Crystal  Space group  Functional  Remark  Result
tetragonal SrSnO3  I4/mcm, tetragonal  HSE  -  highest zone-center phonon frequency of the computed cell 785.0 1/cm
wurtzite MgS  P63mc  GGA-PBEsol  -  highest zone-center phonon frequency of the computed cell 343.8 1/cm
V2MoRuN2  C2, monoclinic  PET-MAD-S 1.6 (machine-learned potential)  -  highest zone-center phonon frequency of the computed cell 739.9 1/cm
H2MgO2  Cm, monoclinic  r2SCAN+D3(BJ)-ATM  -  highest zone-center phonon frequency of the computed cell 3813 1/cm
ordered Si1.5Ge0.5C  Cm, monoclinic  PET-MAD-S 1.6 (machine-learned potential)  -  highest zone-center phonon frequency of the computed cell 833.3 1/cm
AuF3  R-3m, rhombohedral  vdW-DF3-opt1  -  highest zone-center phonon frequency of the computed cell 541.4 1/cm
KSePS  Cc, monoclinic  MACE-MPA-0 (machine-learned potential)  -  highest zone-center phonon frequency of the computed cell 479.6 1/cm
Y4O  Pm-3m, cubic  GGA-PBEsol  -  highest zone-center phonon frequency of the computed cell 273.6 1/cm; polycrystalline Poisson's ratio ν (Hill average) 0.321
CuAuHgSiSe4  I-4, tetragonal  GGA-PBEsol  -  highest zone-center phonon frequency of the computed cell 381.3 1/cm; Voigt–Reuss–Hill shear modulus 18.68 GPa; aggregate Young's modulus Y (VRH) 51.24 GPa; polycrystalline Poisson's ratio ν (Hill average) 0.371; polycrystalline P-wave velocity 3.615 km s⁻¹; shear sound speed (polycrystalline) 1.635 km s⁻¹
FeC2N2Se2  C2/m, monoclinic  r2SCAN+rVV10  not the ground state  highest zone-center phonon frequency of the computed cell 2150 1/cm; largest atomic spin magnetic moment 3.366 μ_B
VMoCu2Al2  P4mm, tetragonal  PET-MAD-S 1.6 (machine-learned potential)  -  highest zone-center phonon frequency of the computed cell 334.2 1/cm; ΔE_mix vs. P4/nmm VCuAl and P4/nmm MoCuAl -11.60 meV/atom
ScZrFeCo  P4mm, tetragonal  PET-OMat-S (machine-learned potential)  -  highest zone-center phonon frequency of the computed cell 298.6 1/cm